DFT results

CuAgB₂S₄ [I4̄, #82] was studied in DFT-PBEsol, where its K0 equals 115 GPa.